the loss of F⁻ from SbOF3 on gas-phase electron attachment to leave neutral SbOF2 was studied in B2GP-PLYP-D3(BJ)//ωB97X-D3(BJ) (remark: not checked against measurements), where its thermochemical threshold at 0 K equals 0.39 eV.

An O atom (bonded to 1 In, 1 Ga and 2 Zn; 3.00 Å from the defect) at interstitial H (charge -1; as H on metal; nearest metals Ga at 1.5 Å, Ga at 2.5 Å, Ga at 2.6 Å, Zn at 3.2 Å and Ga at 3.4 Å) in amorphous InGaZnO4 of low density (5.53 g/cm³) was studied in HSE06 on r2SCAN geometries (remark: such values missed their lab check; a learned potential made the glass; usually not the lowest form at this charge; includes a lasting rearrangement of the glass), where its ¹⁷O NMR quadrupolar coupling parameter C_Q equals -2.84 MHz.

Within PBEsol (partly with r2SCAN force constants) + T-matrix and Boltzmann transport, C substituting for In in zinc-blende InP (#216) (neutral, off-center C, 1 unpaired electron) (remark: the same calculation in r2SCAN missed its lab check; leaves out scattering by the defect's spin or reorientation) is found to have a κ_lat(300 K) at a defect concentration of 1×10¹⁷ cm⁻³ of 50.9 W/m·K, a phonon thermal conductivity at 300 K and a defect density of 1 × 10¹⁸ cm⁻³ of 48.9 W/m·K, a phononic thermal conductivity at 300 K with 1 × 10¹⁹ defects per cubic centimetre of 37.9 W/m·K, a κ_latt(300 K) at a defect concentration of 1×10²⁰ cm⁻³ of 18.7 W/m·K and a κ_L at 300 K with 1 × 10²¹ defects/cm³ of 7.60 W/m·K.

Butylphosphonic acid adsorbed on bare W(110) (1.13 nm² cell) was studied in transition-state theory on optB88-vdW//r2SCAN+rVV10 (remark: not checked against measurements), where its Arrhenius parameter E_a of molecular desorption at 250 °C equals 1.80 eV, its common logarithm of k_des in s⁻¹ for the molecularly adsorbed species leaving intact at 150 °C equals -2.0, its common logarithm of k_des in s⁻¹ for the molecularly adsorbed species leaving intact at 250 °C equals 2.1, its common logarithm of k_des in s⁻¹ for the molecularly adsorbed species leaving intact at 350 °C equals 4.9 and its common logarithm of k_des in s⁻¹ for the molecularly adsorbed species leaving intact at 450 °C equals 6.9.

Within PBEsol + non-self-consistent spin-orbit coupling on rescaled r2SCAN geometries, a freestanding 1.11-nm-thick (111)-oriented thin film of Ir (#225) (slab of 5 atomic layers, ordered N adlayer (7.8 atoms/nm²) on the top surface, 300 K, transport along [10-1]) (remark: not checked against measurements) is found to have a ballistic electrical conductance per unit width with a rigid -0.2 eV shift of the Fermi level of 18.1 G₀/nm, a ballistic electrical conductance per unit width with a rigid -0.1 eV shift of the Fermi level of 18.4 G₀/nm, a ballistic electrical conductance per unit width with a rigid +0.1 eV shift of the Fermi level of 17.6 G₀/nm and a ballistic electrical conductance per unit width with a rigid +0.2 eV shift of the Fermi level of 17.1 G₀/nm.

BO(ads) → B(ads) + O(ads) on RuSi(110) (CsCl type, Ru/Si termination) was studied in rev-vdW-DF2 (remark: not checked against measurements), where its reaction energy with each species adsorbed separately equals 1.29 eV.

Within PBEsol on HSE06 geometries, the vacancy–P complex (V_N–P_Si) in β-N4Si3 (#176) (charge -1, spin 1/2, on the N site with 3 Si at a mean 1.74 Å, about C1 symmetry, nucleus: P with 3 N at 1.74 to 1.78 Å, part of the defect and with the most spin) (remark: this charge is never the stable one; the isotropic part lacks core polarization; in a test radical the isotropic part was over 25% off the all-electron value) is found to have an isotropic component of the phosphorus-31 hyperfine tensor of -109 MHz and a b(³¹P) (A∥ = a + 2b) of 47.3 MHz.

Within scalar-relativistic r2SCAN, a single gas-phase pair of neutral Cd and Lu atoms (lowest state found, impact parameter b = 0, vs. E_cm) (remark: not checked against measurements) is found to have a minimum internuclear distance at a collision energy of 1 eV of 2.368 angstrom, a minimum internuclear distance at a collision energy of 3 eV of 2.131 angstrom, a minimum internuclear distance at a collision energy of 10 eV of 1.801 angstrom, a minimum internuclear distance at a collision energy of 30 eV of 1.506 angstrom, a minimum internuclear distance at a collision energy of 100 eV of 1.206 angstrom and a minimum internuclear distance at a collision energy of 300 eV of 0.957 angstrom.

An O atom (bonded to 3 Ga; 3.63 Å from the defect) at interstitial H (charge -1; as a hydroxyl; nearest metals Ga at 2.2 Å, Ga at 2.7 Å, Ga at 3.0 Å, Ga at 3.2 Å and Ga at 3.3 Å) in a-Ga2O3 was studied in r2SCAN (remark: not checked against measurements; a learned potential made the glass; metals trap two of the electrons, and in HSE06 such forms are almost never as stable as charge +1; includes a lasting rearrangement of the glass; without the cell's charged background, about 0.2 eV higher per unit of positive charge; with the core hole its sign may differ), where its initial-state contribution to the O 1s binding energy shift from the average over O atoms in the defect-free film equals 0.31 eV and its initial-state O 1s core-level shift (CLS) from the same atom's binding energy in the pristine structure equals 0.34 eV.

Within r2SCAN, NbPdSi (#62) (r²SCAN geometry, b < a < c setting) is found to have a ballistic conductance per unit area across the (111) plane of 0.387 ×10¹⁵ S/m².

Cl on O's site in amorphous In-Ga oxide (In:Ga = 1:2) (at an O site originally bonded to Ga at 1.88 Å, Ga at 1.94 Å, Ga at 2.03 Å, Ga at 2.07 Å, Fermi level at the conduction band minimum, against ½Cl2 and ½O2) was studied in HSE06 (remark: a learned potential made the glass; not checked against measurements; one site in one model; includes a lasting rearrangement of the glass), where its energy of formation for charge state +1 equals 3.34 eV and its energy of formation for charge state -1 equals 4.41 eV.

Within HSE06 on r2SCAN geometries, Sb-doped Ge (Fd-3m, 8.1×10²⁰ cm⁻³, 1.85 at.% substitutional Sb) (regularly spaced neutral dopants, constrained to the pristine r2SCAN cell, no SO coupling, CBM assigned to the L point) (remark: this method missed its lab check) is found to have a Burstein–Moss shift of the undoped host at the same electron concentration in the rigid-band approximation of 0.502 eV, a m*_opt (undoped host, rigid bands, same electron concentration) of 0.176 m₀ and an unscreened plasma frequency ħω_p (rigid-band model of the undoped host, same electron density) of 2.52 eV.

Within HSE06-D3//r2SCAN+rVV10, adsorption system of XeF2 on hydroxylated Y2O3(111) (bixbyite), 3.1 bridging OH nm^-2 (coverage 0.52 per nm², reacted: split into Xe (on Y) and 2 × F (on Y), 2 Xe-F bonds opened) (remark: not checked against measurements; other products may be lower) is found to have a reaction energy for chemisorption from the gas, with reaction at the surface (negative = exothermic) of -3.90 eV.

Vanadium substituting for Zn in wurtzite OZn (#186) (q = +3) was studied in r2SCAN, where its average Bader charge of 4 O atoms 1.7 Å from the defect center equals -1.11 e, its QTAIM charge of a single O atom 3.2 Å away from the defect centre equals -1.27 e and its average Bader charge of 11 Zn atoms 3.3 Å from the defect center equals 1.28 e.

the gas-phase abstraction reaction of TaF5 with SiCl3 to give TaF4 and SiCl3F was studied in ωB97X-D3(BJ), where its new Si–F bond length in the second product equals 1.58 angstrom, its MBO of the newly formed Si–F bond in product 2 equals 1.18 and its Si Hirshfeld charge (product 2) equals 0.42 e.

Within a collision-limit estimate on CCSD(T)//PBE0-D3(BJ), the gas-phase reaction AsMe2(NiPr2) → AsMe2 + NiPr2 (remark: not checked against measurements) is found to have a log10 of an upper bound on the high-pressure rate constant in s⁻¹ at 200 °C of -5.6, a log10 of an upper bound on the high-pressure rate constant in s⁻¹ at 300 °C of -1.1 and a log10 of an upper bound on the high-pressure rate constant in s⁻¹ at 400 °C of 2.0.

Within HSE06 on r2SCAN+rVV10 geometries, a free-standing (001) film of 6 cation layers cut from polar orthorhombic (Pca21) Hf0.5Zr0.5O2 (polar axis c, Hf and Zr in alternate planes, 1×2 cell, with 1 × (O²⁻ added on the positive face and O²⁻ taken off on the negative face) per 53 Å² cell) (remark: not checked against measurements) is found to have a total energy of the corresponding bulk phase relative to the bulk m-phase (P21/c) of 67.1 meV per cation.

a lone Ru ad-atom directly on NiAl(110), with no layer in between was studied in RPBE (remark: the same calculation in r2SCAN+rVV10 missed its lab check on metal adatoms), where its adatom adsorption energy, E_ads = E(slab+atom) − E(slab) − E(atom) equals -3.900 eV.

Within r2SCAN+rVV10, a polar o-phase (Pca21) HfO2 (101) film with 8 layers of metal ions and vacuum on both sides (polar axis along c, under -1.5% biaxial strain, 1 OH⁻ adsorbed on the positive surface and 1 H⁺ on the negative surface per 35 Å² cell) (remark: not checked against measurements) is found to have a cation interlayer relaxation Δd_7,8 vs. bulk (counted from the P+ surface) of -10.0 %.

tetragonal (P42/nmc) ZrO2 with Ti on 6.25% of the cation sites (clamped to the polar phase's (001) plane at 0% biaxial strain, in its own lowest orientation, one quasi-random Zr30Ti2O64 cell) was studied in r2SCAN+rVV10 (remark: not checked against measurements), where its smallest pseudocubic lattice constant equals 5.040 angstrom, its b_pc (a_pc ≤ b_pc ≤ c_pc) equals 5.074 angstrom and its length of the longest pseudocubic cell edge equals 5.264 angstrom.

Within HSE06-D3(BJ)//r2SCAN+rVV10, the reaction H2O → OH* + H* (dissociative adsorption) on (0001)-oriented SiO2 in the α-quartz phase with an uncovered, siloxane-bridged surface (in-plane supercell area of 1.44 nm²) (remark: not checked against measurements) is found to have a pre-reaction adsorption energy (negative = energetically favorable) of -0.18 eV and a reaction energy (from the separated reactants to the product, at the best site found) of 1.57 eV.

Within PBEsol ΔSCF on r2SCAN+rVV10 geometries, a C atom (in C11H13Hf; bonded to H, 2 C and Hf; one of 10 alike) of reacted HfCp2Me2 (split into C11H13ClHf (with Cl from the slab, with no bond to the surface) and CH3 (on Si)) on Si(100)-(2×1) with two Cl atoms per dimer, one at each end (surface concentration Γ = 0.85 nm⁻²) (remark: not checked against measurements; other products may be lower) is found to have a core-level C 1s binding-energy shift (relative to C bonded to H, 2 C and Hf in gaseous HfCp2Me2) of -0.48 eV.

NH2 on Cp-precovered Mo(110) (1.7 Cp/nm²) (in-plane cell area 1.75 nm²) was studied in r2SCAN+rVV10//rev-vdW-DF2 (remark: the same calculation in rev-vdW-DF2 missed its lab check on clean surfaces; the clean surface's cell may differ in width), where its weakening of adsorption relative to the clean surface (positive if weaker) equals 0.08 eV.

Within BEEF-vdW on rescaled rev-vdW-DF2 geometries, the Al-terminated Al3Ta(110) surface with one Al atom at 5.3 Å depth replaced by Mo (remark: the same calculation in rev-vdW-DF2 missed its lab check on pure metals) is found to have a Mo_Al defect formation energy with chemical potentials from solid Mo and solid Al of 1.58 eV.